Computed values

Compound & Theory & Remark & E$_{th}$ (thermochemical, 0 K) [eV] \\
\hline
the gas-phase dissociative electron attachment e⁻ + ZnMe(OiPr) → Zn(OiPr) + CH3⁻ & PBE0-D3(BJ)//ωB97X-D3(BJ) & not checked against measurements & 3.18 \\